| compound | space group | case | functional | result |
|---|---|---|---|---|
| CsNa2TiCl6 | P1, no. 1 | - | r²SCAN+U+rVV10 | saturation magnetisation μ_0M_s 0.043 T |
| Ca3Cu2Ga3 | Cmcm, no. 63 | - | DFT (r2SCAN) | DOS at the Fermi level 0.56 per eV per atom |
| Ca2Ir4SnGe3 | P-4m2, no. 115 | recoil-free γ-ray resonance absorption by tin-119 | DFT (r2SCAN) | Sn IS vs. CaSnO3 or SnO2 1.53 mm/s; quadrupole splitting (QS) at the Sn site 0.91 mm/s; zz component of the Sn electric-field-gradient tensor in its principal axis system -11.0 ×10²¹ V/m²; electric field gradient asymmetry η at the tin nucleus 0.00 |
| ScV6Sn6 | P6/mmm, no. 191 | - | DFT (r2SCAN) | unscreened Drude ħω_p 2.13 eV; lowest plasmon energy 16.46 eV; solar-weighted absorptance of an optically thick sample 47 %; T_lum (film thickness 10 nm) 30 %; spectral width of the hyperbolic regime 0.00 eV; absorptive part ε2 of the interband dielectric function averaged from 800 to 2500 nm 39 |
| NaHf2N3 | Cmcm, no. 63 | - | r²SCAN with spin–orbit coupling | magnitude of the valence-band spin splitting 0.00 meV; coefficient α of the SOC-induced valence-band spin splitting 0.00 eV Å; spin-orbit-induced spin splitting in the conduction band 0.00 meV; conduction-band spin-splitting constant α 0.00 eV Å |
| Zn3Ga3Al2 | P-1, no. 2 | - | DFT (r2SCAN) | average QTAIM atomic volume of Zn 16.1 Å3; average QTAIM atomic volume of Ga 18.4 Å3; average QTAIM atomic volume of Al 13.2 Å3 |
| YCr2S4 | Imma | - | DFT (r2SCAN) | maximum integrated spin magnetization within an atomic sphere 3.31 Bohr magnetons; stabilization energy of the best altermagnetic state over the best competing magnetic state -19 meV per magnetic atom |
| Nb3NiAl3Ge2 | P-62m, no. 189 | - | DFT (r2SCAN) | calculated band gap 0.0 eV |